Simulation summary

1. Si(001)-2×1 with H background coverage around the reaction site and one P atom just beneath that site, reaction SiH2Cl2(g) → SiH2Cl* + Cl* (dissociative adsorption) at the two atoms of one dimer (bare Si and bare Si), cell cross-section 2.36 nm² parallel to the surface: rev-vdW-DF2//r²SCAN+rVV10 (remark: not checked against measurements) ΔE_ads before reaction (negative if bound) -0.33 eV, reaction energy ΔE, separated reactants → product -1.42 eV
2. gaseous GeOI, name: iodooxogermanium: B2GP-PLYP-D3(BJ)//ωB97X-D3(BJ) (remark: not checked against measurements) vertical ionization potential 9.85 eV, adiabatic ionization energy (rearranged cation) 8.07 eV, adiabatic electron affinity 3.66 eV
3. RuAl (Pm-3m), Ga on Al's site at the antiphase boundary on (110), with a shift of 1/2[1-11], after sliding sideways from the ideal structure: r2SCAN nearest-neighbour distance of Ga at the site closest to the fault plane 2.547 angstrom, Ga nearest-neighbour distance far from the fault plane 2.577 angstrom, relaxation volume Ω_rel in the bulk-like region distant from the fault 0.5 Å3
4. H interstitial in an electrode/dielectric/electrode stack of amorphous HfO₂ between TaN(001), 3.2 Å into the electrode, measured from interface 1, 8.0×10¹³/cm²: PBEsol (remark: one site in one model) Bader charge of the H atom -0.51 e
5. Ir(111) with 1.0 F per nm² on its terrace, etch step *Ir + *F → IrF(g) (the Ir is an adatom, and takes F from the terrace), 1.02 nm² cell: rev-vdW-DF2//r²SCAN+rVV10 (remark: not checked against measurements; another form of the site takes a further ligand with no barrier; its electronic state is in doubt; the saddle may be that of another motion) activation energy barrier 0.29 eV, reverse barrier height referenced to the adsorbed products 0.46 eV
6. the gas-phase dissociative ionization e⁻ + TaF → Ta⁺ + F + 2 e⁻: CCSD(T)//ωB97X-D3(BJ) (remark: not checked against measurements; spin-contaminated; an atom's spin-orbit lowering may be too small) 0 K thermochemical limit for the reaction 13.64 eV
7. gas-phase dissociative ionization e⁻ + MoO2Cl(OEt) → MoOCl(OEt) + O⁺ + 2 e⁻: r²SCAN-D4//ωB97X-D3(BJ) (remark: not checked against measurements) 0 K thermochemical limit for the reaction 20.33 eV
8. Al(CH₂CHCH₂)(C₂H₅)* dissociation into Al(C₂H₅)* and CH₂CHCH₂* on the Al/Ni-terminated NiAl(110) surface: optB88-vdW//rev-vdW-DF2 (remark: the same calculation in rev-vdW-DF2 missed its lab check; no saddle was found on the path) ΔE_max of the proposed path vs. adsorbed reactant 0.39 eV
9. N₂H₄ adsorbed on hydroxylated hexagonal La₂O₃(0001) with 10.0 OH per nm², adsorbed without dissociation, 0.83/nm²: HSE06-D3//r²SCAN+rVV10 (remark: not checked against measurements; distant slab atoms move, so it may depend on the cell's size; one of several forms of this termination; the surface is metastable, as it has a lower form; a bond of the surface opens) E_ad (negative values indicate attraction to the surface) -1.04 eV
10. surface reaction between WCl₅* and AlH₃Cl* giving WHCl₅* and AlH₂Cl* on tungsten (110): harmonic transition-state theory on optB88-vdW//rev-vdW-DF2 (remark: the same calculation in rev-vdW-DF2 missed its lab check on barriers; a pose with a barely broken bond is lower; the barrier may be far too high, as the path may not begin at the reactant's lowest pose; only an estimate, as no saddle converged) lg(k_rev/s⁻¹) at 300 °C, site-normalised, unit coverages 7.0
11. SiBr₄(ads) on clean Ru(0001), adsorbed without dissociation, 0.99/nm²: r²SCAN+rVV10 (remark: this method missed its lab check; at best metastable, as a reacted form is lower in r2SCAN+rVV10) E_ad (negative values indicate attraction to the surface) -1.36 eV
12. reaction cyclo[CH2CH2CH2CH2CH2CH2]* → cyclo[CH2CH2CH2CH2CH2CH]* + H* on Mo/N-terminated β-Mo2N(001): RPBE//rev-vdW-DF2 (remark: not checked against measurements) reaction energy E_rxn, non-interacting separate adsorbates 0.34 eV
13. single gas-phase pair of neutral Be and Kr atoms, lowest-lying electronic state obtained: scalar-relativistic r²SCAN E(next) − E(lowest) for the electron configurations found at R = 1.8 Å 0.63 eV, E(next) − E(lowest) for the electron configurations found at R = 2 Å 0.84 eV
14. melt-quenched amorphous InGaZnO₄ (quench rate 3 K/ps), O atom (bonded to 1 In and 2 Ga; 3.08 Å from the defect) at an O vacancy (charge 0; the missing O was bonded to 1 In, 1 Ga and 1 Zn; nearest metals In at 1.7 Å, Zn at 2.0 Å, Ga at 2.1 Å, Zn at 2.8 Å and Ga at 3.1 Å): r2SCAN (remark: such values missed their lab check; a learned potential made the glass; it may ionize in a larger cell) electric quadrupole coupling constant C_Q of the O-17 nucleus 4.57 MHz, electric-field-gradient (EFG) asymmetry η 0.66
15. MoF₆/TiN(100), clean surface, adsorbed without dissociation, 0.86/nm²: r²SCAN+rVV10 energy cost of deforming the surface to its adsorbed geometry 1.27 eV, deformation energy of the adsorbate 5.06 eV, interaction energy of the deformed adsorbate and surface -11.27 eV, change in nonlocal dispersion energy on adsorption -0.52 eV
16. post-reactive complex for SnCl₂ + Al(CH₃)₃ → Sn(CH₃)Cl + Al(CH₃)₂Cl (ligand exchange, gas phase), multiplicity: singlet: PW6B95-D3(BJ)//ωB97X-D3(BJ) (remark: not checked against measurements) H − H(separated reactants) at 298 K -138.4 kJ mol⁻¹
17. non-crystalline TiO₂ with 4.1 surface OH groups per square nanometer, TiCl4 adsorbed on a full inhibitor layer of butanethiol (bound by BuSH + OH* → C4H9S* + H2O; 2.7 per nm²), 10 Pa gas pressure, 1.46 nm² cell: transition-state theory on optB88-vdW//r²SCAN+rVV10 (remark: not checked against measurements; one patch of a glass that a learned potential made; with estimated vibrations) common logarithm of the fraction of sites occupied by the intact molecule at equilibrium at 250 °C, disregarding reactions 0.0
18. gas-phase reaction Ir(iPr-amd)(CO)2 → Ir(iPr-amd)(CO) + CO, iPr-amd: N,N'-diisopropylacetamidinato: a collision-limit estimate on ωB97M-V//PBE0-D3(BJ) (remark: not checked against measurements) log10 of an upper bound on the high-pressure rate constant in s⁻¹ at 200 °C -11.2, log10 of an upper bound on the high-pressure rate constant in s⁻¹ at 300 °C -6.0, log10 of an upper bound on the high-pressure rate constant in s⁻¹ at 400 °C -2.5
19. iPr-dad adsorbed on Al/Co-terminated CoAl(110), iPr-dad: 1,4-diisopropyl-1,4-diazabutadiene: RPBE//rev-vdW-DF2 (remark: the same calculation in rev-vdW-DF2 missed its lab check) adsorption energy, with more negative values meaning stronger binding -0.92 eV, E_form (ref. CH₄(g), NH₃(g), H₂(g)) 8.68 eV
20. amorphous In₂O₃, In atom (bonded to 6 O at 2.01 to 2.48 Å), undefected host, quenched structure no. 1: r²SCAN with semicore states (remark: such values missed their lab check, which had only other elements; a learned potential made the glass) ¹¹⁵In quadrupolar coupling constant C_Q -275 MHz
21. monoclinic HfO2 (P21/c), Os on Hf's site, in its lowest form at each charge: r2SCAN (remark: not checked against measurements) relaxation volume in charge state 0 -0.6 Å3
22. a-InGaZnO (In:Ga:Zn = 1:1:4), O atom (neighbours Ga at 1.90 Å (which has 4 O), Zn at 1.94 Å (4 O), Zn at 1.98 Å (3 O), Zn at 2.05 Å (3 O); 3.17 Å from the defect) at an O vacancy (charge 0; the missing O was bonded to 4 Zn; nearest metals Zn at 1.5 Å, Zn at 1.8 Å, Zn at 1.9 Å, Zn at 3.2 Å and Zn at 3.3 Å): LAK with a full core hole on r²SCAN geometries (remark: such values missed their lab check; a learned potential made the glass) O K-edge onset energy relative to that of the same atom in the defect-free cell -0.36 eV, O K-edge XANES centroid shift (same atom, with defect minus without) -0.05 eV
23. diffusion of the Co self-interstitial along the coincidence interface of B20 CoSi(001) with Ti-terminated TiN(111), matched at 6:15 surface cells, rotated by 0°, TiN strained by 1.5% and -2.4%: r2SCAN (remark: this method missed its lab check; an idealized interface; the defect's lowest form includes an antisite, and might come apart; the host has moments that may be an artifact; not relaxed in its magnetic state; the interface was relaxed in a higher electronic state) segregation energy relative to the same defect in bulk CoSi (negative = favourable) -3.17 eV
24. wurtzite GaN co-doped with Zn (25% of cation sites) and Si (25% of cation sites), fully relaxed Ga₂₄Zn₁₂Si₁₂N₄₈ supercell, one special quasi-random structure: r²SCAN+rVV10 mean basal-plane Born effective charge of N (⊥ c) -2.61 e, mean Z*_33 of N (3 ∥ c) -2.72 e